Simulation summary

| crystal | space group | method | calculated energy band gap [eV] |
|---|---|---|---|
| SbVS₄ | C2/m, no. 12 | HSE06+D3(BJ) | 0.0 |